Al₂Ir₄WMo in P4/mmm, No. 123
functional: PET-OMat-S (machine-learned potential)
heat of formation: -0.62 eV atom⁻¹